Simulation summary

β-NiMn; r2SCAN+rVV10; net spin moment of the cell: 76.01 μB; largest spin moment on one atom: 3.834 μB
Zr2TiGeO8 (Cmm2, orthorhombic), P on the O site (site 1 of 4), sublattice concentration 1/16; MS1; net spin moment of the cell: 1 μB; largest spin moment on one atom: 0.388 μB
MgMnBi2S4Cl2 (C2/m, monoclinic), neutral Bi-site vacancy, 30-atom simulation cell; GGA-PBEsol (remark: not the ground state); net spin moment of the cell: 12 μB; largest spin moment on one atom: 3.828 μB
Sc2VAlO6 (R3), N substituting for O (site 2 of 2), 16.7% N; PBEsol+U; net spin moment of the cell: 1 μB; largest spin moment on one atom: 0.728 μB